Formula & Space group & Case & Theory & Result \\
\hline
rhombohedral CuSbAsTe & R$\bar{3}$m & 121Sb Mössbauer effect & r2SCAN+rVV10 & Sb IS vs. InSb -3.06 mm/s; quadrupole coupling eQV_zz at the Sb site 5.60 mm/s; principal component of the electric field gradient at the antimony site -12.8 ×10²¹ V/m²; quadrupole asymmetry parameter for antimony 0.00 \\
AgBi2SbS6 & R3 & 121Sb Mössbauer spectrum & r2SCAN+rVV10 & Sb IS vs. InSb 2.28 mm/s; quadrupole coupling eQV_zz at the Sb site 0.08 mm/s; principal component of the electric field gradient at the antimony site -0.193 ×10²¹ V/m²; quadrupole asymmetry parameter for antimony 0.00 \\
CrSbPoO6 & P-31c & 121Sb Mössbauer spectrum & DFT-r2SCAN & Sb IS vs. InSb 7.65 mm/s; quadrupole coupling eQV_zz at the Sb site -1.75 mm/s; principal component of the electric field gradient at the antimony site 3.98 ×10²¹ V/m²; quadrupole asymmetry parameter for antimony 0.01 \\
orthorhombic YbLiSb & Pnma & 121Sb Mössbauer effect & DFT-r2SCAN & Sb IS vs. InSb 1.90 mm/s; quadrupole coupling eQV_zz at the Sb site -2.22 mm/s; principal component of the electric field gradient at the antimony site 5.07 ×10²¹ V/m²; quadrupole asymmetry parameter for antimony 0.41 \\
trigonal CaTlSbI$_{6}$ & P312 & 121Sb Mössbauer effect & r2SCAN+rVV10 & Sb IS vs. InSb -8.47 mm/s; quadrupole coupling eQV_zz at the Sb site 0.08 mm/s; principal component of the electric field gradient at the antimony site -0.171 ×10²¹ V/m²; quadrupole asymmetry parameter for antimony 0.00 \\
tetragonal Y$_{2}$Sb & I4/mmm & 121Sb Mössbauer effect & r2SCAN+rVV10 & Sb IS vs. InSb 1.97 mm/s; quadrupole coupling eQV_zz at the Sb site -0.33 mm/s; principal component of the electric field gradient at the antimony site 0.76 ×10²¹ V/m²; quadrupole asymmetry parameter for antimony 0.00 \\
monoclinic InCa$_{2}$SbO$_{6}$ & C2/m & 121Sb Mössbauer effect & DFT-r2SCAN & Sb IS vs. InSb 8.43 mm/s; quadrupole coupling eQV_zz at the Sb site 0.48 mm/s; principal component of the electric field gradient at the antimony site -1.10 ×10²¹ V/m²; quadrupole asymmetry parameter for antimony 0.72 \\
monoclinic AgCaSbTe$_{3}$ & P2$_{1}$/m & 121Sb Mössbauer effect & r2SCAN+rVV10 & Sb IS vs. InSb -6.98 mm/s; quadrupole coupling eQV_zz at the Sb site 2.79 mm/s; principal component of the electric field gradient at the antimony site -6.37 ×10²¹ V/m²; quadrupole asymmetry parameter for antimony 0.39 \\
monoclinic Cr$_{3}$SbP$_{4}$O$_{16}$ & Pm & 121Sb Mössbauer effect & DFT-r2SCAN & Sb IS vs. InSb -12.38 mm/s; quadrupole coupling eQV_zz at the Sb site 4.98 mm/s; principal component of the electric field gradient at the antimony site -11.4 ×10²¹ V/m²; quadrupole asymmetry parameter for antimony 0.26 \\
half-Heusler NiTbSb & - & 121Sb Mössbauer effect & DFT-r2SCAN & Sb IS vs. InSb 2.08 mm/s; quadrupole coupling eQV_zz at the Sb site 0.00 mm/s \\
monoclinic RbSbC$_{2}$O$_{6}$ & C2/c & 121Sb Mössbauer effect & DFT-r2SCAN & Sb IS vs. InSb -7.71 mm/s; quadrupole coupling eQV_zz at the Sb site 12.98 mm/s; principal component of the electric field gradient at the antimony site -29.6 ×10²¹ V/m²; quadrupole asymmetry parameter for antimony 0.51 \\
rhombohedral Y$_{6}$SbO$_{12}$ & R$\bar{3}$ & 121Sb Mössbauer effect & DFT-r2SCAN & Sb IS vs. InSb 7.95 mm/s; quadrupole coupling eQV_zz at the Sb site -2.78 mm/s; principal component of the electric field gradient at the antimony site 6.34 ×10²¹ V/m²; quadrupole asymmetry parameter for antimony 0.00 \\